Calculated properties

Within r2SCAN meta-GGA, an O vacancy in amorphous InGaZnO4 (cooled at 270 K/ps) (168-atom sample no. 2, Fermi level at the conduction band minimum, against ½O2) (remark: a learned potential made the glass; not checked against measurements) is found to have a minimum formation energy among the sites for charge 0 of 2.69 eV.